When an As substitutional on Si (AsSi) in Y4SiPTe2 [P2/m] (1 in 4) is calculated with HSE06, the substitution energy is -1.74 eV.
We ran PET-OMat-S (machine-learned potential) on Ni substituting for Fe in Sc2FePt [Fm-3m] (1 in 8) and found that its substitution energy is -0.89 eV.
When Cl substituting for O in Ba2FeNbO6 [Fm-3m] (1 in 24) is calculated with r2SCAN (remark: not the ground state), the mean distance from the doped site to its 2 nearest neighbours is 2.384 Å and the change in volume per atom is 4.157 %.
We ran r2SCAN on an As substitutional on N (AsN) (site 2 of 2) in beta-trigermanium tetranitride [P6_3/m] (1 in 24) and found that its lattice constant a is 8.172 Å, its lattice constant c is 3.093 Å, its mean distance from the doped site to its 3 nearest neighbours is 2.241 Å and its change in volume per atom is 3.354 %.
We ran PBEsol on a neutral O interstitial in Ac2MnO2Se2 [P-1] (28-atom cell) and found that its net spin moment of the cell is 0.000 μB and its largest spin moment on one atom is 3.865 μB.
When the (110) surface of LuPo [Fm-3m] (10.9 Å film) is calculated with HSE06, the calculated band gap is 0.00 eV.
When CaAg2ZnF8 [C2/m] is calculated with HSE06, the density of states within about 0.4 eV of the Fermi level is 0.379 states/eV per atom.
When the (111) surface of dinickel silicide [Fm-3m] (12.1 Å film) is calculated with LDA, the work function is 4.58 eV. In the lab, Ni2Si (Pnma) shows a work function of 4.94 eV.
When the (010) surface of Cs2AgCuO4 [Amm2] (7.8 Å film) is calculated with r²SCAN+rVV10, the ionization energy is 3.81 eV.
We ran PET-OMat-S (machine-learned potential) on ordered RhAs0.5Sb0.5 [P2_1/c] and found that its shear modulus (Hill average) is 44.00 GPa, its Young's modulus (Hill average) is 119.7 GPa, its Poisson's ratio (Hill average) is 0.360, its longitudinal speed of sound in a polycrystal is 4.586 km/s, its transverse speed of sound in a polycrystal is 2.146 km/s and its elastic Debye temperature is 277.1 K.
We ran LDA on an Au substitutional on Ni (AuNi) in ordered PdNiGe0.5Si0.5 [P4mm] (1 in 8) (remark: doubtful: it includes the strain energy of another functional's geometry) and found that its substitution energy is 1.87 eV.
We ran MS-PBEl on a neutral vanadium-site vacancy (v_V) in Zr2VCo3 [R-3m] (24-atom cell, from the pure elements) (remark: doubtful: it includes the strain energy of another functional's geometry) and found that its formation energy is 2.34 eV.
When Ti3In [I4/mmm] is calculated with vdW-DF3-opt2 (remark: doubtful: it includes the strain energy of another functional's geometry), the formation energy is -0.14 eV/atom.
When Ag2SnS2Te [Cmc21] is calculated with r²SCAN+rVV10+SOC, the calculated band gap is 0.55 eV.
We ran HISS on the (010) surface of Sn5S6 [C2/m] (16.9 Å film) and found that its ionization energy is 5.42 eV.
When Cs2NbSeCl5 [I4mm] is calculated with PBEsol, the volume is 30.6 Å³/atom.
When a Pt substitutional on Co (PtCo) in ThCr2Si2-type LaCo2Si2 (1 in 10) is calculated with OFR2, the density of states within about 0.4 eV of the Fermi level is 0.770 states/eV per atom.
We ran vdW-DF2 on the (100) surface of Mg2Pd5Al [Pbam] (5.4 Å film) and found that its work function is 4.39 eV.
When the (010) surface of CdZnSeTe [Cc] (8.6 Å film) is calculated with PBEsol, the calculated smallest direct gap is 1.567 eV.
When the (100) surface of ordered Zr0.75Ti0.25N [I4/mmm] (11.2 Å film) is calculated with r²SCAN+SOC, the surface energy is 1.51 J/m2.
When NaCuZr2F11 [P-1] is calculated with HISS, the calculated gap between filled and empty levels is 6.551 eV and the largest spin moment on one atom is 0.875 μB.
When Ni substituting for Ga in Ga2SiO5 [Cmcm] (25% Ni) is calculated with HISS, the calculated gap between filled and empty levels is 2.441 eV, the net spin moment of the cell is 1 μB and the largest spin moment on one atom is 0.894 μB.
We ran LDA on a neutral Pd-on-Zn antisite (14-fold site) in Pd4Zn2GaSn [P4/mmm] (32-atom cell) (remark: doubtful: the average over energy may be far from the value at the Fermi level itself, and can even change the other way) and found that its density of states within about 0.4 eV of the Fermi level is 0.380 states/eV per atom.
When BaBF5 [Pmn2_1] is calculated with PET-MAD-S 1.6 (machine-learned potential), the formation energy is -3.69 eV/atom.
We ran PBEsol on the (010) surface of ordered ZnS0.4Se0.2Te0.4 [Cm] (8.1 Å film) and found that its electron affinity is 3.52 eV.
When a neutral Fe-site vacancy (VFe) in FePt2Ni [P4mm] (32-atom cell, from the pure elements) is calculated with GAM (remark: doubtful: it includes the strain energy of another functional's geometry), the formation energy is 2.09 eV.
When a neutral W-site vacancy (VW) (site 5 of 5) in W5CrN6 [P3m1] (48-atom cell) is calculated with PBEsol (remark: doubtful), the net spin moment of the cell is 6.062 μB.
We ran BEEF-vdW on a neutral Pd-on-Pt antisite defect (PdPt) (site 2 of 5) in MnPt14Pd [P4/mmm] (32-atom cell) and found that its density of states within about 0.4 eV of the Fermi level is 1.351 states/eV per atom, its spin polarisation near the Fermi level is 5.89 %, its net spin moment of the cell is 10.79 μB and its largest spin moment on one atom is 3.858 μB.
When a Ga substitutional on Ge (GaGe) in SrAl2Ge2O8 [P-3] (12.5% Ga) is calculated with HSE06, the calculated widest gap near the Fermi level is 3.300 eV, the calculated gap between filled and empty levels is 2.449 eV, the net spin moment of the cell is 1 μB and the largest spin moment on one atom is 0.701 μB.
When a neutral Mg-on-Cd antisite defect (MgCd) in MgCd2SnO4 [Amm2] (32-atom cell) is calculated with PBEsol+D3(BJ), the calculated gap between filled and empty levels is 0.685 eV.
We ran LDA on a two-dimensional structure of ordered SnS1.6Se0.4 [C2/m] (1 layer) and found that its hole mass (harmonic mean over directions) is 0.391 m_e.
When Ti2MoFe [P4/mmm] is calculated with PBEsol, the elastic constant C13 is 134.2 GPa, the elastic constant C33 is 305.4 GPa, the elastic constant C44 is 64.15 GPa, the Poisson's ratio (Hill average) is 0.344, the longitudinal speed of sound in a polycrystal is 6.220 km/s and the transverse speed of sound in a polycrystal is 3.029 km/s.